Calculated properties

β-Zr (Im-3m, No. 229)
functional: DFT (r2SCAN)
D(E) averaged from about 0.2 eV below to about 0.2 eV above EF: 1.788 states/eV per atom
average vF: 4.100 10⁵ m/s

ZnBe2F6 (C222, No. 21), +1.6% (001) biaxial strain
functional: DFT-PBEsol
computed electronic band gap: 6.0 eV

pyrochlore La2Ti2O7 (Fd-3m)
functional: DFT (LDA)
hole effective mass mh* harmonically averaged over directions: 0.644 m_e

W2NbTa2C5 (C2/m, No. 12), +1.5% [001] uniaxial strain
functional: DFT-PBEsol
mean atomic volume: 11 Å³/atom